First-principles data

Q: What does optB88-vdW//rev-vdW-DF2 give for NiCp adsorbed on Al/Ni-terminated NiAl(110) precovered with 2.4 Ni(Cp) per nm² (slab cell with a surface area of 1.64 nm²) (remark: the same calculation in rev-vdW-DF2 missed its lab check on clean surfaces)?
A: The formation energy (against Ni(s), CH4(g) and H2(g)) is 5.60 eV.

Task: estimate the RPBE result for Ag impurity at the Σ9 (221)[1-10] symmetric tilt grain boundary in face-centered cubic Cu (one segregated atom for every 0.77 nm² of boundary) (remark: the same calculation in r2SCAN missed its lab check).
Answer: segregation energy from a substitutional site in bulk Cu (negative if bound) (most stable site) -0.19 eV

Task: estimate the RPBE result for CaNi2Ge2 in I4/mmm (remark: not checked against measurements).
Answer: squared Drude plasma energy (along a) 25.9 eV² and squared Drude plasma energy (along c) 26.0 eV²

Task: estimate the LAK on r2SCAN geometries result for a Zn atom (bonded to 4 O; 3.30 Å from the defect) at an O vacancy holding one H (charge +1; as H on metal; the missing O was bonded to 2 In, 1 Ga and 1 Zn; nearest metals Ga at 1.7 Å, In at 2.4 Å, Zn at 2.6 Å, In at 2.8 Å and Zn at 3.2 Å) in amorphous InGaZnO4 (remark: such values missed their lab check; a learned potential made the glass).
Answer: quadrupole coupling C_Q of ⁶⁷Zn 19.1 MHz

Task: estimate the scalar-relativistic LDA result for an isolated pair of neutral Si and Ru atoms (lowest electronic state found, classical scattering by the repulsive part of the potential, by centre-of-mass energy) (remark: not checked against measurements).
Answer: momentum-transfer cross section (at 100 eV) 3.53 Å², momentum-transfer cross section (at 300 eV) 2.22 Å², momentum-transfer cross section (at 1000 eV) 1.11 Å² and momentum-transfer cross section (at 3000 eV) 0.537 Å²

Task: estimate the r2SCAN+rVV10 on rescaled rev-vdW-DF2 geometries result for Si-terminated Mo3Si(110) with one Mo atom 0.6 Å below the surface replaced by C (C does not stay on-site when relaxed) (remark: the same calculation in rev-vdW-DF2 missed its lab check on pure metals).
Answer: substitution energy (C taken from gaseous CH4 minus 2 H2, Mo returned to solid Mo) 4.40 eV and segregation energy (from the like site 4.1 Å deep, negative if this site is favored) -0.13 eV

Task: estimate the r2SCAN + Boltzmann transport with a constant mean free path result for cubic Ba4Bi3 in I-43d (after r2SCAN structural relaxation) (remark: not checked against measurements; without dispersion, so weakly bound layers or chains may lie too far apart).
Answer: transverse orbital magnetoresistance Δρ/ρ (averaged over three axes, with field times mean free path at 100 T nm) 1.4 %, transverse orbital magnetoresistance Δρ/ρ (averaged over three axes, with field times mean free path at 1000 T nm) 26 %, longitudinal orbital magnetoresistance Δρ/ρ (averaged over three axes, with field times mean free path at 100 T nm) 0.73 % and longitudinal orbital magnetoresistance Δρ/ρ (averaged over three axes, with field times mean free path at 1000 T nm) 8.0 %

Q: What does r2SCAN-D4//ωB97X-D3(BJ) give for gaseous TiHCl2 (name: dichlorohydridotitanium) (remark: not checked against measurements)?
A: The vertical ionization energy is 8.85 eV, the vertical electron affinity is 1.44 eV, the adiabatic electron affinity is 1.70 eV and the anion vertical detachment energy is 2.06 eV.

Task: estimate the ωB97M-V/SMD//B3LYP-D4 result for the aqueous cleavage of the Si-N bond of Si(NH2)3-NH2 (a cluster model of silicon nitride) by HO2⁻ (keeping its O-O bond) (microsolvated by 3 extra waters, 1 mol/L etchant, associative route) (remark: this method missed its lab check).
Answer: Gibbs energy of the reactant complex relative to the separated reactants (25 °C) 18.3 kJ/mol, Gibbs energy of the first transition state relative to the separated reactants (Si-O forms, 25 °C) 49.6 kJ/mol, Gibbs energy of the first intermediate relative to the separated reactants (adduct, 25 °C) 37.5 kJ/mol, Gibbs energy of the second intermediate relative to the separated reactants (adduct, 25 °C) 10.7 kJ/mol, Gibbs energy of the third intermediate relative to the separated reactants (adduct, 25 °C) 14.4 kJ/mol and Gibbs energy of the third transition state relative to the separated reactants (Si-N breaks, 25 °C) 17.0 kJ/mol

Task: estimate the r2SCAN+rVV10 result for layered hexagonal AlN co-doped with 12.5 cat% Zn and 4.17 cat% Mo, held flat (fully relaxed, single Al40Zn6Mo2N48 SQS) (remark: not checked against measurements).
Answer: lattice constant a 3.308 Å and lattice constant c 4.251 Å

Task: estimate the r2SCAN+rVV10 result for polar orthorhombic Hf0.5Zr0.5O2 whose cation sites are 12.5% La and 6.25% Si, with 3.12% of the O sites vacant to compensate (zero pressure, single Hf13Zr13La4Si2O62 SQS realization, uniform (no nucleation or domain walls) switching through the tetragonal phase) (remark: not checked against measurements; the tetragonal structure is distorted; the reversed state isn't stable).
Answer: barrier to reach the tetragonal phase 14.5 meV per formula unit

Q: What does PBE0-D3(BJ)/SMD//B3LYP-D4 give for the aqueous cleavage of the Si-Sn bond of Si(OH)3-SnH3 (a cluster model of SiGeSn) by HF (3 further explicit waters, etchant at 1 mol/L, associative path) (remark: this method missed its lab check)?
A: The Gibbs energy barrier at 25 °C (largest rise from the reactants or any minimum reached first) is 55.1 kJ/mol and the log10 of the Eyring rate per bond in s⁻¹ (25 °C, 1 mol/L of etchant) is 3.1.

Task: estimate the rev-vdW-DF2//r2SCAN+rVV10 result for the reaction Y* + F* + Si(CH3)3(OCH3)(g) → Y(OCH3)* + SiF(CH3)3(g) at a top Y atom (originally bonded to 8 F) on YF3(010) (1.66 nm² cell) (remark: not checked against measurements).
Answer: reaction energy of the ligand's uptake -0.01 eV

Task: estimate the r2SCAN+rVV10 result for layered hexagonal (held flat) AlN with Ca on 8.33% of the cation sites and Zr on 8.33% of the cation sites (stress-free, one quasi-random Al40Ca4Zr4N48 cell).
Answer: effective coordination number of N 4.3 and mean bond length of N 1.980 Å

Task: estimate the harmonic transition-state theory on RPBE//rev-vdW-DF2 result for the reaction HCl* → Cl* + H* on Mo(110) precovered with 8.0 Cl per nm² (1.12 nm² cell) (remark: the layer rearranges into a higher form than its reference, and a lower one may exist; the saddle is mainly another motion than the bond's breaking).
Answer: log10 of the forward rate constant in s⁻¹ (200 °C) 3.2, log10 of the forward rate constant in s⁻¹ (300 °C) 4.6, log10 of the forward rate constant in s⁻¹ (400 °C) 5.7 and log10 of the backward rate constant in s⁻¹ (300 °C, per site at unit coverages) 0.8

Q: What does r2SCAN+rVV10 on r2SCAN geometries give for an extra Y atom in amorphous Si3N4 (charge +1, mean over cells) (remark: not checked against measurements; a learned potential made the glass; the guest binds to a flaw of the glass in some cells; a lower path may be missing)?
A: The barrier to migrate 10 Å from its lowest site is 5.93 eV.

Task: estimate the RPBE//rev-vdW-DF2 result for the dissociation of adsorbed cyclo[CH(SiCl2)CHCHCHCH] into adsorbed Cp and SiCl2 on the Si-terminated (10-11) surface of hexagonal MoSi2.
Answer: activation barrier from the adsorbed reactant 0.95 eV

Task: estimate the r2SCAN+rVV10 result for wurtzite Al0.83Sc0.17N doped with 12.5% La on the cation sites (fully relaxed, single Al34Sc8La6N48 SQS).
Answer: effective coordination number of Al 3.9, mean bond length of Al 1.918 Å, effective coordination number of La 4.1, mean bond length of La 2.333 Å, effective coordination number of Sc 3.9 and mean bond length of Sc 2.088 Å

Q: What does PBE0-D3(BJ)/SMD//B3LYP-D4 give for H3PO4-mediated Si–O bond cleavage of Si(OH)3-OH in water (microsolvated by 3 extra waters, 1 mol/L etchant, associative route) (remark: this method missed its lab check; the change with temperature is unreliable)?
A: The log10 of the Eyring rate per bond in s⁻¹ (80 °C, 1 mol/L of etchant) is 2.7 and the log10 of the Eyring rate per bond in s⁻¹ (160 °C, 1 mol/L of etchant) is 2.6.

Q: What does r2SCAN ΔSCF on r2SCAN+rVV10 geometries give for a surface Ti atom (bonded to 8 Si, and to S of the adsorbate; level with the adsorbate-free surface's top heavy atom) beside intact adsorbed MeSH on bare C54-TiSi2(001) (coverage 0.64 per nm²) (remark: its lab check passed, but had no case like this; the thin slab distorts; the surface is metastable, as it has a lower form)?
A: The core-level Ti 2p3/2 binding-energy shift (relative to the substrate's own line) is 0.51 eV, the initial-state part of the Ti 2p3/2 shift (relative to the substrate's own line) is 0.84 eV and the final-state (screening) part of the Ti 2p3/2 shift (relative to the substrate's own line) is -0.33 eV.

Task: estimate the ωB97X-D3(BJ) result for vapor-phase SiH4 addition to MoOCl3 producing MoH(SiH3O)Cl3.
Answer: Hirshfeld charge on the Mo in the product 0.69 e and Hirshfeld charge on the Si in the product 0.45 e

Q: What does optB88-vdW//rev-vdW-DF2 give for the reaction Ru(C2H5)Cp(CO)2* + O* → Ru(C2H4)Cp(CO)2* + OH* on Ru(10-15) (remark: the same calculation in rev-vdW-DF2 missed its lab check)?
A: The activation barrier from the separately adsorbed reactants is 2.13 eV.

Task: estimate the r²SCAN result for an In atom (bonded to 4 O and 1 H; to 5 O without the defect; 1.79 Å from the defect) at an O vacancy holding two H (charge 0; as two H on metals; the missing O was bonded to 2 In and 2 Zn; nearest metals Zn at 1.9 Å, In at 2.2 Å, Zn at 2.5 Å, In at 2.5 Å and Zn at 3.0 Å) in amorphous InGaZnO_x (In/Ga/Zn molar ratio 3/1/1) (remark: such values missed their lab check, which had only other elements; a learned potential made the glass).
Answer: quadrupole coupling C_Q of ¹¹⁵In 297 MHz and field-gradient asymmetry η 0.70

Q: What does ωB97X-D3(BJ) give for the gas-phase reaction Al(CH3CH(CH3)O)(CH3)2 + cyclo[NHSiH2NHSiH2] → Al(NHSiH2NHSiH2CH3)(CH3CH(CH3)O)(CH3) (second reactant: a molecular model of a silazane ring of two Si; surface modeled: silicon nitride)?
A: The Al-C distance (reacting bond in the first reactant) is 1.95 Å, the Al-C Mayer bond order (reacting bond in the first reactant) is 1.08 and the Hirshfeld charge on the Al in the first reactant is 0.61 e.

Task: estimate the TASK on r2SCAN geometries result for rhombohedral InGaZnO4 (R3m) with Al substituting for 25% of the Zn (3.1×10²¹ dopants per cm³) (Ga/Zn layer-ordered crystal, periodic neutral dopants, pristine r2SCAN cell, no SOC) (remark: not checked against measurements).
Answer: Fermi level above the conduction band edge (undoped host with as many electrons in rigid bands) 1.899 eV and density of states at the Fermi level (undoped host with as many electrons in rigid bands) 3.3e+21 per eV per cm³

Task: estimate the r2SCAN+rVV10 result for an MFM capacitor at 0 V (ferroelectric: tetragonal P4mm BaTiO3 (001), both electrodes: Pd (001)) (16 cation planes thick, ending in TiO2 below and BaO above, fcc Pd strained to fit the film, abrupt single-domain model, polarized toward the top interface, reached by spontaneous reversal from the opposite polarity, planes counted from the interface that the polarization points away from) (remark: not checked against measurements).
Answer: mean cation Bader charge in cation plane 7 2.28 e, mean cation Bader charge in cation plane 8 1.56 e, mean cation Bader charge in cation plane 9 2.29 e, mean cation Bader charge in cation plane 10 1.56 e, mean cation Bader charge in cation plane 11 2.29 e and mean cation Bader charge in cation plane 12 1.56 e

Q: What does scalar-relativistic Hartree-Fock give for a single gas-phase pair of neutral Fe and Ir atoms (zero of energy at infinitely separated atoms, lowest electronic state obtained) (remark: not checked against measurements; lacks spin-orbit coupling, which matters here)?
A: The interaction energy (1.6 Å apart) is 11.31 eV, the interaction energy (1.8 Å apart) is 4.840 eV and the interaction energy (2 Å apart) is 2.063 eV.

Q: What does RPBE//r2SCAN+rVV10 give for the reaction H2S(g) → S(surface) + H2(g) on S-adsorbed Ni(100) (θ = 16.7 S/nm², initially adsorbate-free surface) (0.96 nm² slab cell) (remark: r2SCAN+rVV10 missed its lab check; a rebuilt layer, which a real surface needn't reach; its electronic state is in doubt)?
A: The mean reaction energy (from zero up to this coverage) is -0.90 eV.

Q: What does rev-vdW-DF2 give for adsorbed WOCl4 + adsorbed H → adsorbed WOCl3 + adsorbed HCl on Si-terminated tetragonal WSi2(112) (remark: this method puts whole depositions too far uphill; the surface itself rearranges)?
A: The reaction energy (each species adsorbed separately) is 0.65 eV.

Task: estimate the HISS result for Zn on La's site in hexagonal La2O3 in P-3m1 (net spin 1 μB at charge -2 and 0 μB at charge -3) (remark: one charge is never the lowest (negative U); this method missed its lab check).
Answer: transition level above valence band (-2/-3) 4.99 eV and transition level below conduction band (-2/-3) 0.90 eV

Task: estimate the ωB97M-V/SMD//B3LYP-D4 result for the intermediate in the aqueous cleavage of the B-O bond of B(OH)2-OSi(OH)3 (a cluster model of borosilicate glass) by HO2⁻ (keeping its O-O bond) (3 further explicit waters, etchant at 1 mol/L, associative path; at this point: adduct).
Answer: B-O Wiberg bond order (bond to the leaving group) 0.77, intrinsic atomic orbital charge on the central B 0.88 e and intrinsic atomic orbital charge on the leaving O -0.92 e

Task: estimate the r2SCAN with HSE06 band edges result for Se on Ge's site in zinc-blende GeSi in F-43m (remark: a further charge may be stable).
Answer: highest stable charge 2 e and lowest stable charge 0.00 e